Crystal & Space group & Method & Remark & Result \\
\hline
Fm-3m Al(110) on Fm-3m K2PtCl6(110) & - & r2SCAN+rVV10 & - & shortest distance across 2.20 Å; interface dipole -1.21 eV \\
Cd$_{2}$GeAs$_{4}$(101) (Pnma) with a LiCl(100) (Fm-3m) overlayer, lattice match 2 & - & r2SCAN+rVV10 & - & work of separation 0.255 J/m²; shortest distance across 2.62 Å; interface dipole -0.834 eV \\
Fm-3m Pt(100) on F-43m GaSb(110), fit 2 & - & r2SCAN+rVV10 & this method failed a lab check: work of separation & work of separation 3.22 J/m² \\
GaSb(110) (F-43m) with an Au(111) (Fm-3m) overlayer, lattice match 3 & - & r2SCAN+rVV10 & - & shortest distance across 2.54 Å; interface dipole 0.900 eV \\
B$_{4}$C & P-1, #2 & DD-r2SCANH & - & excess of the least direct gap over the band gap by DD-r2SCANH 0.04 eV \\
TlCuTiTe$_{3}$ & P2$_{1}$/m, #11 & r2SCAN & - & density 6.93 g/cm³; energy above competing phases 5 meV/atom; cohesive energy 3.47 eV/atom \\
NaSbO$_{3}$/AgTaO$_{3}$ interface, pseudomorphic on LaGaO$_{3}$(001) & - & a dielectric-dependent hybrid + spin-orbit coupling & this method failed a lab check: barrier for electrons & electron barrier from the first layer into the second 1.23 eV \\
film of La$_{2}$Hf$_{2}$O$_{7}$(110) (Fd-3m) on NdGaO$_{3}$(100) (Pnma) & - & r2SCAN+rVV10 with HSE06 band edges & 4f levels left out & valence offset (film less substrate) 0.413 eV; conduction offset (film less substrate) 0.642 eV \\